When NH2 adsorbed on hydroxylated α-Al2O3(0001), with 15.3 bridging OH per nm² (coverage 0.73 per nm², intact) is calculated with HSE06-D3//r²SCAN+rVV10 (remark: not checked against measurements), the adsorbate binding energy Eb (more negative = stronger binding) is -0.41 eV.